| Compound | System | Method | Remark | Shift of the vacuum level from the unmodified surface (against the potential deep in the slab) [eV] |
|---|---|---|---|---|
| diamond(100) slab with Cl surface coverage of 4.0 atoms per square nanometre, built from the bare (2×1) surface with symmetric dimers | 1.01 nm² cell | rev-vdW-DF2//r²SCAN+rVV10 | r2SCAN+rVV10 missed its lab check on level shifts; r2SCAN+rVV10's magnetism here may be an artefact | 0.01 |
| fluorinated monoclinic HfO₂(001) surface bearing 7.6 bridging F/nm², after 2.8 O/nm² were each substituted by 2 F | 1.05 nm² cell | rev-vdW-DF2//r²SCAN+rVV10 | a rebuilt layer, which a real surface needn't reach; the starting surface has a lower form | 0.87 |
| initially bare GaN(10-10), after replacing 2 N by 3 O at 2.0 places per nm² | 0.99 nm² cell | rev-vdW-DF2//r²SCAN+rVV10 | - | 0.90 |
| germanium (110), monolayer hydrogen-terminated (one H per top Ge atom), after 6.6 H per nm² are replaced by bromine | 1.36 nm² cell | RPBE//r²SCAN+rVV10 | r2SCAN+rVV10 missed its lab check on level shifts | 1.19 |
| (110) surface of rutile SnO₂, bare before adsorption, with 3.1 H per square nanometre | 1.29 nm² cell | r²SCAN+rVV10 | a rebuilt layer, which a real surface needn't reach; electrons probably enter the slab's conduction band, so it's sensitive to the cell and method; sensitive to the slab's thickness | -1.79 |
| (100) surface of Si₀.₅Ge₀.₅, reconstructed p(2×2) with buckled dimers and initially bare, after adsorbing 8.2 Cl per square nanometre | 1.23 nm² cell | RPBE//r²SCAN+rVV10 | a rebuilt layer, which a real surface needn't reach; one random arrangement of the alloy; r2SCAN+rVV10 missed its lab check on level shifts | 0.51 |
| initially bare tetragonal SrTiO3(001), TiO2-ended, after replacing 5.0 O per nm² by 2 F each | 1.21 nm² cell | RPBE//r²SCAN+rVV10 | a rebuilt layer, which a real surface needn't reach; the slab may be too thin | 0.67 |
| initially bare 4H-SiC(11-20), after adsorbing 22.4 O per nm² | 1.07 nm² cell | rev-vdW-DF2//r²SCAN+rVV10 | a lower structure may exist; a rebuilt layer, which a real surface needn't reach; r2SCAN+rVV10 missed its lab check on level shifts | 1.40 |
| pristine hexagonal-phase La₂O₃(0001) slab after HF adsorption at 11.6 per nm² | 1.20 nm² cell | RPBE//r²SCAN+rVV10 | a rebuilt layer, which a real surface needn't reach | -0.26 |
| hydroxylated monoclinic ZrO2(001), with 7.5 bridging OH per nm², after replacing 5.6 OH per nm² by Cl | 1.07 nm² cell | RPBE//r²SCAN+rVV10 | - | 0.99 |
| α-quartz SiO2(10-10) with 7.6 vicinal silanols per nm², after adsorbing 1.5 HCl per nm² | 1.31 nm² cell | rev-vdW-DF2//r²SCAN+rVV10 | - | 0.04 |
| β-Si3N4(10-10) with 4.5 NH2 and 4.5 NH per nm², after replacing 4.5 NH2 per nm² by Cl | 1.32 nm² cell | RPBE//r²SCAN+rVV10 | - | 1.58 |
| initially clean GaAs(110) after adsorption of 2.2 O atoms per nm² | 1.35 nm² cell | HSE06//r²SCAN+rVV10 | a rebuilt layer, which a real surface needn't reach; r2SCAN+rVV10 missed its lab check on level shifts | -0.15 |
| originally adsorbate-free Si(100) with buckled dimer rows in p(2×2) order, with 3.4 N nm⁻² added by adsorption | 1.18 nm² cell | rev-vdW-DF2//r²SCAN+rVV10 | a rebuilt layer, which a real surface needn't reach; r2SCAN+rVV10 missed its lab check on level shifts | -0.13 |
| restructured a-Al₂O₃ with F after adsorption of 7.2 HF molecules per nm² | 1.11 nm² cell | rev-vdW-DF2//r²SCAN+rVV10 | a rebuilt layer, which a real surface needn't reach; one patch of a glass that a learned potential made | -0.74 |
| a rearranged form of fluorinated rutile TiO2(110), with terminal F and bridging F, after replacing 5.2 O per nm² by 2 F each | 1.15 nm² cell | RPBE//r²SCAN+rVV10 | a rebuilt layer, which a real surface needn't reach; sensitive to the slab's thickness | 0.32 |
| initially clean InP(110) after adsorption of 1.4 N atoms per nm² | 1.47 nm² cell | RPBE//r²SCAN+rVV10 | a rebuilt layer, which a real surface needn't reach; r2SCAN+rVV10 missed its lab check on level shifts; this coverage is unstable against its neighbours, or a lower structure was missed | 0.29 |
| surface obtained from bare rutile GeO₂(110) by removing 0.9 O per nm² and incorporating 2 Cl for every O lost | 1.07 nm² cell | r²SCAN+rVV10 | sensitive to the slab's thickness | 0.01 |
| InGaZnO₄ (amorphous, initially bare) after HCl adsorption to a surface coverage of 7.7 per square nanometer | 1.16 nm² cell | r²SCAN+rVV10 | a rebuilt layer, which a real surface needn't reach; one patch of a glass that a learned potential made | 0.45 |
| initially bare α-MoO3(010), after replacing 5.4 O per nm² by S | 1.29 nm² cell | rev-vdW-DF2//r²SCAN+rVV10 | the slab may be too thin | -0.89 |
| initially bare Cu2O(111), after adsorbing 14.5 HCl per nm² | 1.24 nm² cell | r²SCAN+rVV10 | a rebuilt layer, which a real surface needn't reach | 0.49 |
| amorphous Si₂N₂O with NH₂ (1.7 nm⁻²), OH (3.4 nm⁻²) and NH (3.4 nm⁻²), after adsorption of HCl at 5.1 nm⁻² | 1.18 nm² cell | r²SCAN+rVV10 | a rebuilt layer, which a real surface needn't reach; one patch of a glass that a learned potential made; the starting surface has a lower form | 1.08 |
| hydroxylated bixbyite Y₂O₃(111) (3.1 bridging OH nm⁻²) after exchange of 0.5 OH nm⁻² for Br | 1.94 nm² cell | HSE06//r²SCAN+rVV10 | - | 0.41 |
| AlN(0001) surface precovered with 3/4 ML OH and 1/4 ML H₂O atop Al, with 2.0 HF per nm² then adsorbed | 1.00 nm² cell | rev-vdW-DF2//r²SCAN+rVV10 | a rebuilt layer, which a real surface needn't reach; the polar slab has an unscreened field; the starting surface has a lower form | 0.86 |